Computed values

O_i in an m-ZrO2(010) stack with TiN(001) electrodes on both sides, N = 9.2×10¹³ cm⁻², 2.0 Å from the electrode's outermost plane at interface 1 / PBEsol (remark: one site in one model; the defect moves or rebonds away from this site; the oxide holds a little charge at the Fermi level; only its sign was checked against measurements) / Δφbn (positive if EWF rises): 0.19 eV
Ti vacancy in a stack of orthorhombic Hf0.5Zr0.5O2 between TiN(111) electrodes with 5.6 more O per nm², 2.3 Å into the electrode, measured from interface 1, bonded to 6×N, 6.3×10¹³/cm² / PBEsol (remark: one site in one model; the oxide holds a little charge at the Fermi level; only its sign was checked against measurements) / Δφbn (positive if EWF rises): 0.01 eV
interstitial H in a stack of amorphous HfO2 between W(110) electrodes, 1.6 Å from the electrode's outer plane at interface 1, 8.8×10¹³ per cm² / r2SCAN (remark: one site in one model; only its sign was checked against measurements) / Δφbn (positive if EWF rises): 0.02 eV
interstitial F in a stack with an a-HfO2 dielectric and Pt(111) top and bottom electrodes, N = 9.9×10¹³ cm⁻², 1.9 Å from the electrode's outermost plane at interface 1 / HSE06 (remark: one site in one model; only metastable here; run without spin; only its sign was checked against measurements) / Δφbn (positive if EWF rises): 0.08 eV
O on N's site in a stack of amorphous HfO2 between TiN(111) electrodes with 5.2 more O per nm², 3.6 Å inside the electrode from interface 1, at a site bonded to 6 Ti, 8.6×10¹³ per cm² / PBEsol (remark: one site in one model; the oxide holds a little charge at the Fermi level; only its sign was checked against measurements) / Δφbn (positive if EWF rises): 0.00 eV
Al_Ta in the TaN(001)/a-HfO2/TaN(001) stack, electrode surface layer at interface 1, local coordination 5×N + 1×O, areal concentration 8.0×10¹³ cm⁻² / PBEsol (remark: one site in one model; only its sign was checked against measurements) / Δφbn (positive if EWF rises): -0.03 eV
substitutional Nb_Al in the a-Al2O3-based stack between Mo(110) electrodes, O excess 6.2 nm⁻², 2.1 Å from the electrode's outer plane at interface 1, at a site bonded to 5 O, 8.9×10¹³ per cm² / HSE06 (remark: one site in one model; only its sign was checked against measurements) / Δφbn (positive if EWF rises): 0.08 eV
O at C's lattice site in an m-HfO2(001) stack between Ti3AlC(001) electrodes, 2.1 Å into the electrode, measured from interface 1, bonded to 6×Ti, 7.5×10¹³/cm² / r2SCAN (remark: one site in one model; only its sign was checked against measurements) / Δφbn (positive if EWF rises): 0.03 eV
an O vacancy in a stack of amorphous Al2O3 between TiN(001) electrodes with 5.2 more O per nm², 3.9 Å from the electrode's outer plane at interface 1, in the amorphous Al2O3, at a site bonded to 3 Al, 8.6×10¹³ per cm² / LAK (remark: one site in one model; only its sign was checked against measurements) / Δφbn (positive if EWF rises): -0.57 eV
La on Al's site in a stack of amorphous Al2O3 between Ru(0001) electrodes, distance to the outermost electrode plane 2.8 Å, interface 1, neighbours: 3 O, 2 Ru, sheet density 10.5×10¹³ cm⁻² / r2SCAN (remark: one site in one model; the defect moves or rebonds away from this site; includes another atom's leaving its site; another form of the defect shifts it differently; only its sign was checked against measurements) / Δφbn (positive if EWF rises): -0.01 eV